{"compound": "amorphous SiO₂ with a surface OH density of 4.1 nm⁻²", "system": "gain peak (mostly the symmetric C-H stretch of CH3 bonded to O) in the infrared difference spectrum (after less before, reacting groups only, field normal to the surface, 20 cm-1 line width) of the step O-H* + Si(nPr)(OMe)3 → O-Si(OMe)3* + C3H8, 1.5 nm² surface cell", "method": "r2SCAN+rVV10", "remark": "not checked against measurements; one small patch, and a learned potential made the glass; the product may have lower forms", "IR intensity increase ΔI per cell, as one line of the same peak height [km/mol]": 17}